Ir(111), with a quarter layer of O in fcc hollows (2×2), surface O atom (bonded to Ir, and to C of the adsorbate; 0.9 Å above the adsorbate-free surface's top heavy atom) beside intact adsorbed CF, coverage 0.98 per nm²; r²SCAN ΔSCF on r²SCAN+rVV10 geometries (remark: its lab check passed, but had no case like this; at best metastable, as a reacted form is lower; a bond of the surface opens); core-level O 1s binding energy (from the Fermi level, calibrated to one measured line) 531.01 eV
hydroxylated (0001) surface of hexagonal La2O3 with 10.0 OH groups per nm²; r²SCAN ΔSCF on r²SCAN+rVV10 geometries (remark: its lab check passed, but had no case like this; one of several forms of this termination; the surface is metastable, as it has a lower form; the substrate's O line converged slowly); core-level O 1s binding energy (interior line, about 6 Å deep, from the vacuum level, calibrated to one measured line) 532.08 eV
hydroxylated α-Al2O3(0001) slab carrying 15.3 bridging OH groups per square nanometer of surface, O atom (bonded to O of the surface; accepting 2 H bonds from O) of adsorbed atomic O, coverage 0.73 per nm²; r²SCAN ΔSCF on r²SCAN+rVV10 geometries (remark: less sure, as electrons probably drifted into a level that the hole pulls down); core-level O 1s binding energy (from the vacuum level of the adsorbate-free surface, calibrated to one measured line) 535.06 eV; core-level O 1s binding-energy shift (relative to the substrate's own line) 0.82 eV; final-state (screening) part of the O 1s shift (relative to the substrate's own line) -0.03 eV
OH-terminated α-cristobalite SiO2(101) bearing 4.9 single Si–OH groups per square nanometer, surface O atom (bonded to Si, and to Sn of the adsorbate; 0.4 Å below the adsorbate-free surface's top heavy atom) beside the adsorbed product of the step O-Sn(NMe2)3* → O-SnH(NMe2)2* + MeN=CH2 (earlier: Sn(NMe2)4 binds at O-H and loses NMe2 as HNMe2), coverage 0.61 per nm²; r²SCAN ΔSCF on r²SCAN+rVV10 geometries (remark: its lab check passed, but had no case like this; the product may have lower forms); core-level O 1s binding energy (from the vacuum level of the adsorbate-free surface, calibrated to one measured line) 537.12 eV; core-level O 1s binding-energy shift (relative to the substrate's own line) -0.85 eV; initial-state part of the O 1s shift (relative to the substrate's own line) -0.29 eV; final-state (screening) part of the O 1s shift (relative to the substrate's own line) -0.56 eV